Relaxed structures from a DFT study of these cases:
- RuO4 adsorbed on bare TiC(100)
- the reaction RuO4 → RuO2* + O* + O* on bare TiC(100)
- the reaction RuO4 → RuO3* + O* on bare TiC(100)

They can include metastable forms and reference structures, such as a clean host or a free molecule. Learned potentials proposed many of the starting structures, and made any amorphous part.

A slab (C52O4RuTi52, net moment 1.1 μB), relaxed in r2SCAN+rVV10 with the first 52 atoms held:
109
Lattice="11.0156 0 0 0 11.0156 0 0 0 25" pbc="T T F"
C 0 0 6
Ti 2.118 0.424 6
C 4.237 0.847 6
Ti 6.355 1.271 6
C 8.474 1.695 6
Ti 10.592 2.118 6
C 1.695 2.542 6
Ti 3.813 2.966 6
C 5.932 3.389 6
Ti 8.05 3.813 6
C 10.168 4.237 6
Ti 1.271 4.66 6
C 3.389 5.084 6
Ti 5.508 5.508 6
C 7.626 5.932 6
Ti 9.745 6.355 6
C 0.847 6.779 6
Ti 2.966 7.203 6
C 5.084 7.626 6
Ti 7.203 8.05 6
C 9.321 8.474 6
Ti 0.424 8.897 6
C 2.542 9.321 6
Ti 4.66 9.745 6
C 6.779 10.168 6
Ti 8.897 10.592 6
Ti 0 0 8.16
C 2.118 0.424 8.16
Ti 4.237 0.847 8.16
C 6.355 1.271 8.16
Ti 8.474 1.695 8.16
C 10.592 2.118 8.16
Ti 1.695 2.542 8.16
C 3.813 2.966 8.16
Ti 5.932 3.389 8.16
C 8.05 3.813 8.16
Ti 10.168 4.237 8.16
C 1.271 4.66 8.16
Ti 3.389 5.084 8.16
C 5.508 5.508 8.16
Ti 7.626 5.932 8.16
C 9.745 6.355 8.16
Ti 0.847 6.779 8.16
C 2.966 7.203 8.16
Ti 5.084 7.626 8.16
C 7.203 8.05 8.16
Ti 9.321 8.474 8.16
C 0.424 8.897 8.16
Ti 2.542 9.321 8.16
C 4.66 9.745 8.16
Ti 6.779 10.168 8.16
C 8.897 10.592 8.16
C 0.003 0 10.313
Ti 2.109 0.42 10.281
C 4.241 0.843 10.324
Ti 6.361 1.27 10.3
C 8.474 1.706 10.313
Ti 10.596 2.124 10.279
C 1.688 2.541 10.3
Ti 3.814 2.977 10.292
C 5.94 3.394 10.315
Ti 8.056 3.805 10.284
C 10.175 4.232 10.303
Ti 1.274 4.655 10.275
C 3.385 5.078 10.303
Ti 5.5 5.495 10.326
C 7.63 5.941 10.348
Ti 9.755 6.37 10.298
C 0.847 6.778 10.311
Ti 2.959 7.202 10.297
Ti 7.213 8.071 10.341
C 9.325 8.477 10.327
Ti 0.414 8.898 10.294
C 2.533 9.325 10.311
Ti 4.663 9.735 10.344
C 6.778 10.172 10.341
Ti 8.893 10.578 10.325
C 5.091 7.625 10.351
Ti 0.007 0.027 12.389
Ti 4.198 0.924 12.377
Ti 8.508 1.728 12.39
Ti 1.682 2.536 12.376
C 3.76 2.904 12.432
Ti 5.94 3.374 12.425
Ti 10.195 4.235 12.379
Ti 3.348 5.061 12.413
Ti 7.719 5.886 12.396
Ti 0.865 6.751 12.384
C 2.92 7.12 12.438
Ti 2.492 9.33 12.412
C 2.107 0.428 12.484
C 6.363 1.331 12.494
C 10.599 2.123 12.482
C 8.06 3.828 12.493
C 1.273 4.646 12.488
C 5.519 5.541 12.538
C 9.778 6.31 12.456
Ti 4.994 7.634 12.452
C 0.452 8.898 12.496
C 4.643 9.795 12.524
C 8.948 10.679 12.47
C 7.187 8.015 12.566
Ti 9.438 8.48 12.558
Ti 6.842 10.313 12.566
O 5.058 4.871 13.628
O 4.178 9.134 13.613
Ru 7.502 8.504 14.37
O 6.601 10.037 14.539
O 9.241 8.238 14.589

A slab (C52O4RuTi52, net moment 1.2 μB), relaxed in r2SCAN+rVV10 with the first 52 atoms held:
109
Lattice="11.0156 0 0 0 11.0156 0 0 0 25" pbc="T T F"
C 0 0 6
Ti 2.118 0.424 6
C 4.237 0.847 6
Ti 6.355 1.271 6
C 8.473 1.695 6
Ti 10.592 2.118 6
C 1.695 2.542 6
Ti 3.813 2.966 6
C 5.931 3.389 6
Ti 8.05 3.813 6
C 10.168 4.237 6
Ti 1.271 4.66 6
C 3.389 5.084 6
Ti 5.508 5.508 6
C 7.626 5.931 6
Ti 9.745 6.355 6
C 0.847 6.779 6
Ti 2.966 7.203 6
C 5.084 7.626 6
Ti 7.203 8.05 6
C 9.321 8.473 6
Ti 0.424 8.897 6
C 2.542 9.321 6
Ti 4.66 9.745 6
C 6.779 10.168 6
Ti 8.897 10.592 6
Ti 0 0 8.16
C 2.118 0.424 8.16
Ti 4.237 0.847 8.16
C 6.355 1.271 8.16
Ti 8.473 1.695 8.16
C 10.592 2.118 8.16
Ti 1.695 2.542 8.16
C 3.813 2.966 8.16
Ti 5.931 3.389 8.16
C 8.05 3.813 8.16
Ti 10.168 4.237 8.16
C 1.271 4.66 8.16
Ti 3.389 5.084 8.16
C 5.508 5.508 8.16
Ti 7.626 5.931 8.16
C 9.745 6.355 8.16
Ti 0.847 6.779 8.16
C 2.966 7.203 8.16
Ti 5.084 7.626 8.16
C 7.203 8.05 8.16
Ti 9.321 8.473 8.16
C 0.424 8.897 8.16
Ti 2.542 9.321 8.16
C 4.66 9.745 8.16
Ti 6.779 10.168 8.16
C 8.897 10.592 8.16
Ti 2.111 0.424 10.29
C 4.228 0.854 10.314
Ti 6.353 1.272 10.295
C 8.483 1.697 10.294
Ti 10.594 2.116 10.276
C 1.695 2.538 10.308
Ti 3.81 2.959 10.287
C 5.926 3.388 10.307
Ti 8.054 3.816 10.289
C 10.18 4.233 10.295
Ti 1.26 4.658 10.277
C 3.391 5.087 10.335
Ti 5.522 5.509 10.34
C 7.629 5.93 10.328
Ti 9.74 6.372 10.314
C 0.839 6.78 10.317
Ti 2.969 7.204 10.308
C 5.08 7.628 10.348
Ti 7.204 8.051 10.318
C 9.32 8.473 10.327
Ti 0.4 8.892 10.292
C 2.54 9.318 10.338
Ti 4.673 9.749 10.343
C 6.779 10.173 10.331
Ti 8.896 10.578 10.313
C 11.012 11.011 10.314
Ti 11.008 0.025 12.396
Ti 4.198 0.892 12.42
C 6.418 1.344 12.43
Ti 8.504 1.71 12.364
Ti 1.682 2.531 12.387
Ti 5.938 3.349 12.405
C 8.144 3.781 12.426
Ti 10.187 4.221 12.372
Ti 3.3 5.044 12.39
Ti 0.838 6.757 12.399
C 7.22 8.055 12.407
Ti 2.443 9.319 12.392
C 2.107 0.434 12.488
C 10.619 2.12 12.48
C 3.802 2.952 12.493
C 1.273 4.647 12.483
Ti 7.689 5.853 12.451
C 9.775 6.307 12.483
C 2.913 7.187 12.509
C 0.431 8.901 12.519
Ti 6.801 10.27 12.455
C 8.919 10.646 12.481
C 5.454 5.476 12.563
Ti 4.959 7.601 12.632
Ti 9.409 8.494 12.616
C 4.597 9.761 12.566
O 6.158 4.997 13.619
O 5.063 10.47 13.624
Ru 7.215 8.055 14.223
O 5.391 7.694 14.458
O 8.98 8.405 14.543
